{"formula": "TaNbP2", "sg": "No. 44", "case": "Imm2 configuration, 50% heteroatomic pairs", "xc": "optB88-vdW", "remark": "doubtful: it includes the strain energy of another functional's geometry", "energy relative to the Imm2 order with 33% unlike pairs [meV/atom]": -0.452}